First-principles data

## LiNi2S2 (P-3m1, #164)
r2SCAN meta-GGA results
remark: the magnetic order is undecided
largest atomic moment: 0.55 μB
magnetisation: 0.23 T
size of the spin polarisation at Fermi level: 7 %
lead of parallel spins over the best other order: 0.0 meV per magnetic atom

## LiCaAsO4 (Cmcm, #63)
r2SCAN meta-GGA results
formation energy: -2.3 eV per atom

## Hg4Cd6SnSe12 (P-42m)
r2SCAN+rVV10 results
net magnetic moment: 0.0 μB per atom

## MgSnAsP (Cc), (010) surface
r2SCAN meta-GGA results
ionization potential: 5.6 eV